Simulation summary

At the r²SCAN+U level, orthorhombic ZnFe5O8 (space group P222_1) shows a density ρ of 5.25 g/cm^3 and a formation energy with respect to competing phases of 5 meV per atom.
At the r²SCAN+U level, orthorhombic Co5O8 (space group Imm2) shows a calculated min. direct gap of 1.24 eV.
At the r²SCAN+U level, V4HO5 (space group P2/c) shows a density ρ of 4.69 g/cm^3 and a formation energy with respect to competing phases of 49 meV per atom.
At the r2SCAN meta-GGA level, Y3Co4Si11 (space group P4mm) shows a density ρ of 5.01 g/cm^3, a formation energy with respect to competing phases of 39 meV per atom, a cohesive energy of 5.13 eV per atom and a DOS(E_F) of 0.27 per eV per atom.
According to HSE06 hybrid DFT, ZnNiO2 (space group R-3m) has a decrease in HSE06 E_g on switching to the FM configuration of 0.26 eV and a FM-state bandgap (HSE06) of 3.06 eV.
At the r2SCAN meta-GGA level, monoclinic Pd5Cl14 (space group C2/m) shows an atomic volume of 24.2 A^3/atom.
At the r²SCAN+U level, FeSiO3 (space group C2/c) shows a maximum local magnetic moment of 3.50 μB, a magnetic polarization J of 0.00 T and an energetic preference for ferromagnetism over the lowest-lying alternative ordering of -2 meV per magnetic atom.
According to r2SCAN meta-GGA, hexagonal TaWGeC (space group P6_3mc) has a magnetic moment of 0.00 μB/atom.